Simulation summary

Formula & Case & Functional & Remark & Result \\
\hline
reaction AlH2(acac)* → AlH2* + acac* on Al-terminated RuAl(100) & acac: acetylacetonate & r2SCAN+rVV10//rev-vdW-DF2 & this method puts whole depositions too far uphill & reaction energy (each species adsorbed separately) 1.45 eV \\
the reaction SiI3N(CH3)2* → N(CH3)2* + SiI3* on Si-terminated Mo3Si(110) & - & optB88-vdW//rev-vdW-DF2 & not checked against measurements; an adsorbate has partly split & reaction energy (each species adsorbed separately) -1.13 eV \\
amorphous SiO2 with 4.1 Si-CH3 per nm² & etch step (*O)2Si(CH3)2 + HF(g) + NH3(g) → (*O)2SiF(CH3) + CH4(g) + NH3(g) (HF replacing CH3, with NH3 as the proton's relay), at the Si that starts bonded to O at 1.64, O at 1.65, C at 1.84 and C at 1.85 Å, whose 1.84 Å bond breaks, 1.45 nm² cell & HSE06-D3(BJ)//r2SCAN+rVV10 & not checked against measurements; may include the release of crowding strain; one patch of a glass that a learned potential made; one site of one small amorphous model & reaction energy (from the separated reactants to the separated products) -1.84 eV; reaction energy (from the separated reactants to the adsorbed products, before desorption) -2.26 eV \\
elementary step SiF$_{2}$(CH$_{3}$)$_{2}$* + * → SiF(CH$_{3}$)$_{2}$* + F* on W(110) & - & rev-vdW-DF2 & not checked against measurements & reaction energy (each species adsorbed separately) -0.49 eV \\
reaction cyclo[CH2CH2CHCHCH]* → CpH* + H* on Si-terminated C49-TiSi2(021) (axes a < c < b) & - & optB88-vdW//rev-vdW-DF2 & not checked against measurements & reaction energy (each species adsorbed separately) 0.11 eV \\
the reaction SiHCH2CHCH2* → SiCH2CHCH2* + H* on Si-terminated CoSi2(111) & - & rev-vdW-DF2 & not checked against measurements & reaction energy (each species adsorbed separately) -0.14 eV \\
SiClF$_{3}$_ad → SiClF$_{2}$_ad + F_ad on δ-Ni$_{2}$Si (100) (Ni-terminated, axes b < a < c) & - & rev-vdW-DF2 & not checked against measurements & reaction energy (each species adsorbed separately) -0.42 eV \\
low-k organosilicate glass (SiCOH) with a 2:3 CH3:Si ratio (Si$_{27}$C$_{18}$O$_{45}$H$_{54}$ supercell) & reaction Si-CH3 + HF → Si-F + CH4 of one molecule with one Si-CH3 bond, at one 1.84 Å bond picked for a low product, with the attacked Si bonded to 3 O and 1 C, and the leaving C to 3 H and 1 Si at angles of 107°, 112° and 113° to the bond & r2SCAN on r2SCAN+rVV10 geometries & the same calculation in r2SCAN+rVV10 missed its lab check on reaction energies; the glass is a bond-switching model & reaction energy (from the free gas and the empty glass, with the by-product removed to the gas, negative if favourable) -1.86 eV \\